crystal; space group; functional; remark; mixing energy relative to SrTl2O2 and SrK2O2 in the R-3m structure [meV/atom]
Sr2K3TlO4; Cm, #8; HSE12; doubtful: it includes the strain energy of another functional's geometry; -97.41